We ran r²SCAN+rVV10 on the La₃MgBi₅ (0001) surface (space group P6₃/mcm) (top layer a half-occupied layer of MgBi₂, then La₃Bi₃) and found that its surface formation energy is 0.71 J/m2.